Formula  Symmetry  Method  Result
ZrMn10Si2  P21  r²SCAN  electrons per atom (filled shells, Zr 4d) 3.3; band centre from the Fermi level (filled shells, Zr 4d) -2.07 eV; electrons per atom (filled shells, Mn 3d) 5.7; band centre from the Fermi level (filled shells, Mn 3d) -3.01 eV; electrons per atom (filled shells, Si 3p) 3.4; band centre from the Fermi level (filled shells, Si 3p) -4.22 eV
Tl2AgPdF6  I4/m  r²SCAN  electrons per atom (filled shells, Pd 4d) 8.1; band centre from the Fermi level (filled shells, Pd 4d) -3.14 eV; electrons per atom (filled shells, F 2p) 5.6; band centre from the Fermi level (filled shells, F 2p) -4.64 eV
Ti3Pt2Si3  Cmcm  r²SCAN  absorption of a small sphere in water (400 to 700 nm) 14 μm²/μm³; absorption of a small sphere in water (700 to 1350 nm) 4.8 μm²/μm³
Ta2AuAl  I4/mmm  r²SCAN  bulk modulus 191 GPa